Computed values

crystal & symmetry & functional & saturation magnetization [T] \\
\hline
rhombohedral KNa₂CeBr₆ & R3, #146 & r2SCAN+U & 0.034 \\